First-principles data

CaIn₂ (Imma, No. 74)
functional: DFT-r2SCAN
calculated band gap: 0.00 eV

Ni5PdO8 (Pmmm)
functional: DFT-r2SCAN
energy of formation: -0.99 eV/atom

(111) orthorhombic MoB surface
functional: DFT-r2SCAN
work function: 4.74 eV

AgIn₄As₃ (P3̄m1, No. 164)
functional: r²SCAN+rVV10
shear modulus: 11 GPa
Young's modulus: 30 GPa

WFeSi₂ (P4/nmm, No. 129)
functional: DFT-r2SCAN
largest atomic moment: 2.14 μB
magnetisation: 0.00 T
size of the spin polarisation at Fermi level: 0.00 %
lead of parallel spins over the best other order: -15 meV per magnetic atom

V₂PdAu₂ (C2/m, No. 12)
functional: DFT-r2SCAN
energy of formation: -0.13 eV/atom

BaCoN (Pnma)
functional: DFT-r2SCAN
net moment: 0.59 μB/atom

CuBe4Zn3P5 (Imm2)
functional: DFT-r2SCAN
volume: 15.1 Å³/atom